Simulation summary

According to r²SCAN, Y$_{2}$ThRu$_{3}$ in P-3m1, trigonal has a states at the Fermi level of 0.51 per eV per atom.
According to r²SCAN, Mg3RuPd2In3 in P-62m has a states at the Fermi level of 0.35 per eV per atom.
According to r²SCAN, Sc$_{6}$GeSe$_{5}$ in C2/m, monoclinic has a states at the Fermi level of 0.51 per eV per atom.
At the r²SCAN+U level, Tl$_{5}$Ce$_{2}$F$_{12}$ in C2/m, monoclinic shows a states at the Fermi level of 0.53 per eV per atom.
At the r²SCAN level, BaRh$_{2}$P$_{4}$ in I4/mmm, tetragonal shows a states at the Fermi level of 0.45 per eV per atom.
At the r²SCAN level, TaRh2Cu in Fm-3m shows a states at the Fermi level of 0.23 per eV per atom.
At the r²SCAN level, Ca$_{2}$Ir$_{3}$PdGe$_{4}$ in P-4m2, tetragonal shows a states at the Fermi level of 0.57 per eV per atom.
At the r²SCAN level, ordered Mg$_{7}$In$_{0.5}$Al$_{0.5}$ in P4/mmm, tetragonal shows a states at the Fermi level of 0.40 per eV per atom.
According to r²SCAN, V2RhPd3 in Pmm2 has a states at the Fermi level of 0.75 per eV per atom.
At the r²SCAN level, Ti$_{4}$ZnSnC$_{2}$ in P-6m2, hexagonal shows a states at the Fermi level of 0.32 per eV per atom.
According to r²SCAN, HfNiPtIn in F-43m, cubic has a states at the Fermi level of 0.58 per eV per atom.
At the r²SCAN level, Hf$_{4}$AuAlC$_{2}$ in P-6m2, hexagonal shows a states at the Fermi level of 0.59 per eV per atom.
At the r²SCAN level, Ca$_{3}$RhSi$_{3}$ in Cmcm, orthorhombic shows a states at the Fermi level of 0.47 per eV per atom.
According to r²SCAN, Y$_{3}$Rh$_{9}$In$_{3}$Si$_{2}$ in P-62m, hexagonal has a states at the Fermi level of 0.45 per eV per atom.
At the r²SCAN level, Sc2IrCu in P4/mmm shows a states at the Fermi level of 0.48 per eV per atom.
According to r²SCAN+rVV10, SrAu3Bi3 in P63/m has a states at the Fermi level of 0.23 per eV per atom.